Calculated properties

fluorinated (001) surface of monoclinic HfO$_2$ with a bridging F coverage of 7.6 nm⁻², C atom (bonded to H, O and 2 C) of intact adsorbed iPrOH, surface coverage 0.95 nm⁻² by PBEsol ΔSCF on r2SCAN+rVV10 geometries (remark: its lab check passed, but had no case like this; one of several forms of this termination; the surface is metastable, as it has a lower form) → C 1s BE (vs. E$_{vac}$ of the adsorbate-free surface, one-point calibration to experiment) 292.35 eV
free-standing (010) slab of polar orthorhombic (Pca21) ZrO$_2$ with 6 cation layers, polar axis c, 2×1 cell, bare, doped with 1 La for Zr and 1 interstitial H per 54 Å² cell, dopants in the middle layers by LDA on r2SCAN+rVV10 geometries (remark: not checked against measurements; the doped film is only metastable) → E$_{sol}$ (from H$_2$O and hexagonal La$_2$O$_3$, releasing m-ZrO$_2$) -0.706 eV per La, doping-induced change in vacuum-level offset (absolute value) 0.52 eV